DFT results

orthorhombic CaF4H2 [Fddd, #70]
functional: PET-MAD-S 1.6 (machine-learned potential)
average volume per atom: 10.5 Å³/atom

orthorhombic Al2Ni3Rh3 [Pmmm, #47]
functional: LDA
average volume per atom: 11.9 Å³/atom

rhombohedral BaIrLa2 [R-3m, #166], +1% biaxial strain in the (0001) plane
functional: TM
average volume per atom: 39.8 Å³/atom

tetragonal Co6FeW [P4/mmm, #123]
functional: MACE-MPA-0 (machine-learned potential)
remark: not the ground state
average volume per atom: 11.5 Å³/atom